With GGA-PBEsol, we obtain for orthorhombic ordered In₀.₈Ga₀.₂Te₀.₈Se₀.₂ (Imm2) a bulk modulus of 50 GPa.

With r²SCAN, we obtain for Zr2TiPt4Si4 (Immm) a bulk modulus of 195 GPa.

Calculations on orthorhombic ordered V₂Al₀.₇₅Ga₀.₂₅ (Immm) with PET-MAD-S 1.6 (machine-learned potential) yield a bulk modulus of 147 GPa.

With PET-OMat-S (machine-learned potential), we obtain for tetragonal ordered Mg₀.₅Zn₀.₂₅Cd₀.₂₅S₀.₇₅Se₀.₂₅ (P4/mmm) a bulk modulus of 73 GPa.

Calculations on tetragonal ZnNi₁₂Sb₃ (P4/mmm) with HSE yield a bulk modulus of 186 GPa.

With HSE, we obtain for rhombohedral TaAu₃Se₃S (R3m) a bulk modulus of 32 GPa.

Calculations on orthorhombic Al₂AuMg₈ (Immm) with GGA-PBEsol yield a bulk modulus of 48 GPa.

With SevenNet-l3i5 (machine-learned potential), we obtain for tetragonal SnGaMg₄ (P4/mmm) a bulk modulus of 45 GPa.

Calculations on Ca2CdO3 (Immm) with SevenNet-l3i5+D3(BJ) (machine-learned potential) yield a bulk modulus of 115 GPa.

With GGA-PBEsol, we obtain for tetragonal Ru₇Ge₂Si₅ (P4/mmm) a bulk modulus of 265 GPa.

With MACE-MPA-0 (machine-learned potential), we obtain for orthorhombic Cu₅Sc₆Mg (Cmmm) a bulk modulus of 71 GPa.

With GGA-PBEsol, we obtain for monoclinic ZnCaBa (C2/m) a bulk modulus of 18 GPa.

With PET-MAD-S 1.6+D3(BJ) (machine-learned potential), we obtain for tetragonal In₂ScYN₄ (P4mm) a bulk modulus of 173 GPa.

With GGA-PBEsol, we obtain for BaMnFeAs2 (I-4m2) (remark: doubtful) a bulk modulus of 53 GPa.

Calculations on Fe5Ga2Si (I4/mmm) with GGA-PBEsol yield a bulk modulus of 235 GPa.

Calculations on rhombohedral Ga₇N₃Sb₄ (R3) with PET-OMAD-S (machine-learned potential) yield a bulk modulus of 83 GPa.

Calculations on TiNb3C2As2 (P3m1) with GGA-PBEsol yield a bulk modulus of 214 GPa.

With HSE, we obtain for trigonal NiSrBaF₆ (P3m1) a bulk modulus of 77 GPa.

With GGA-PBEsol, we obtain for monoclinic Al₄GaNAs₄ (Cm) a bulk modulus of 83 GPa.

With r²SCAN, we obtain for rhombohedral Ag₃Rb₂CsAs₂ (R3̄m) a bulk modulus of 23 GPa.

With PET-OMat-S (machine-learned potential), we obtain for tetragonal zinc indium selenide (ZnIn₂Se₄) (P4̄2m) a bulk modulus of 34 GPa.

Calculations on monoclinic In₂TlRbI₃Cl (Pm) with GGA-PBEsol yield a bulk modulus of 13 GPa.

With GGA-PBEsol, we obtain for MgZnSi2As4 (Ama2) a bulk modulus of 63 GPa.

With GGA-PBEsol, we obtain for monoclinic In₇Au₂Sr₃ (C2/m) a bulk modulus of 50 GPa.